r²SCAN+D3(BJ) run on HfZrTiSSe5 [P1] finished: highest phonon frequency at q = 0 for the cell used in the calculation = 307.6 1/cm, E_mix (ref. Hf2ZrSSe5 and ZrTi2SSe5, both Cm) = 6.711 meV per atom
SevenNet-0 (machine-learned potential) run on BiKCsF6 [P3m1] finished: highest phonon frequency at q = 0 for the cell used in the calculation = 440.1 1/cm
Stillinger-Weber (force field) run on Cd2HgSe3 [Cc] finished: highest phonon frequency at q = 0 for the cell used in the calculation = 250.4 1/cm
LDA run on PbSe [I4/mmm] finished: highest phonon frequency at q = 0 for the cell used in the calculation = 135.9 1/cm
rVV10 run on YFAt2 [Cm] finished: highest phonon frequency at q = 0 for the cell used in the calculation = 256.8 1/cm
EAM (force field) run on NiCo2Ti [Cmmm] finished: highest phonon frequency at q = 0 for the cell used in the calculation = 331.8 1/cm
PET-OMat-S (machine-learned potential) run on CoPdCaP2 [F222] finished: highest phonon frequency at q = 0 for the cell used in the calculation = 371.9 1/cm
MACE-MPA-0 (machine-learned potential) run on BiMgRb [P4/nmm] finished: highest phonon frequency at q = 0 for the cell used in the calculation = 215.3 1/cm
PBEsol+D3 run on HgMgTeSe [Pmm2] finished: highest phonon frequency at q = 0 for the cell used in the calculation = 303.2 1/cm, E_mix (ref. MgHgTe2 and MgHgSe2, both P-4m2) = 10.89 meV per atom
HSE06+D3(BJ) run on Y2S2Se [R-3m] finished: highest phonon frequency at q = 0 for the cell used in the calculation = 311.4 1/cm
r²SCAN run on CdZn3O2SeS [P1] finished: highest phonon frequency at q = 0 for the cell used in the calculation = 466.9 1/cm, E_mix (ref. Zn3CdO2S2 and Zn3CdO2Se2, both C2) = 4.085 meV per atom
HSE06 run on Nb5TaHf2S12 [P1] finished: highest phonon frequency at q = 0 for the cell used in the calculation = 432.0 1/cm
SevenNet-0 (machine-learned potential) run on KGaTe2 [I4/mcm] finished: highest phonon frequency at q = 0 for the cell used in the calculation = 201.2 1/cm
SevenNet-0+D3(BJ) (machine-learned potential) run on In2AlAsSb2 [Imm2] finished: highest phonon frequency at q = 0 for the cell used in the calculation = 304.0 1/cm
r²SCAN run on PbF2 [Fm-3m] finished: highest phonon frequency at q = 0 for the cell used in the calculation = 330.7 1/cm
r²SCAN run on AgScBaS2Te [Cmcm] finished: highest phonon frequency at q = 0 for the cell used in the calculation = 285.1 1/cm
WC run on AuRbC2 [P4_2/mmc] finished: highest phonon frequency at q = 0 for the cell used in the calculation = 2004 1/cm
HSE06 run on SrBaN6Cl2 [Pm] finished: highest phonon frequency at q = 0 for the cell used in the calculation = 2196 1/cm, E_mix (ref. BaN3Cl and SrN3Cl, both P21/m) = 5.691 meV per atom
HSE06 run on Fr2PI3Br2 [Cm] finished: highest phonon frequency at q = 0 for the cell used in the calculation = 379.6 1/cm, E_mix (ref. Fr2PBr5 and Fr2PI5, both I4mm) = 3.568 meV per atom
PBEsol run on antifluorite sodium sulfide [Fm-3m] finished: highest phonon frequency at q = 0 for the cell used in the calculation = 246.6 1/cm
r²SCAN+D3(BJ) run on Si3GeS4Se4 [Imm2] finished: highest phonon frequency at q = 0 for the cell used in the calculation = 589.9 1/cm, E_mix (ref. SiSSe and GeSSe, both Cmmm) = 1.875 meV per atom
PBEsol run on Al4PtPd [P4/mmm] finished: highest phonon frequency at q = 0 for the cell used in the calculation = 322.7 1/cm, E_mix (ref. PdAl2 and PtAl2, both Fm-3m) = 1.764 meV per atom
HSE06 run on BaAg2O2 [I41/amd] finished: highest phonon frequency at q = 0 for the cell used in the calculation = 518.1 1/cm
PET-OMat-S (machine-learned potential) run on In2Ga4N4SbAs [C2] finished: highest phonon frequency at q = 0 for the cell used in the calculation = 662.4 1/cm
PBEsol run on germanium dioxide (GeO2) [I4_1/amd] finished: highest phonon frequency at q = 0 for the cell used in the calculation = 797.1 1/cm
HSE06 run on copper zinc silicon selenide (Cu2ZnSiSe4) [Pmn2_1] finished: highest phonon frequency at q = 0 for the cell used in the calculation = 430.0 1/cm
r²SCAN run on Mg3BeTeS3 [Cm] finished: highest phonon frequency at q = 0 for the cell used in the calculation = 468.9 1/cm, E_mix (ref. BeMg3Te4 and BeMg3S4, both Cm) = 78.89 meV per atom
PBEsol run on Ag4SiGeSe5S [Cm] finished: highest phonon frequency at q = 0 for the cell used in the calculation = 419.2 1/cm, E_mix (ref. Ag4SiGeSe6 and Ag4SiGeS6, both Cm) = 11.38 meV per atom
PBEsol run on CoTaSi [F-43m] finished: highest phonon frequency at q = 0 for the cell used in the calculation = 371.4 1/cm
r²SCAN+D4 run on Cu2Cs2Cl2IBr [Amm2] finished: highest phonon frequency at q = 0 for the cell used in the calculation = 247.3 1/cm
r²SCAN run on ZnGaAlSO3 [P1] finished: highest phonon frequency at q = 0 for the cell used in the calculation = 741.9 1/cm, E_mix (ref. ZnGaAlS4 and ZnGaAlO4, both I-4) = 24.26 meV per atom
HSE06 run on Ba2P [I4/mmm] finished: highest phonon frequency at q = 0 for the cell used in the calculation = 216.4 1/cm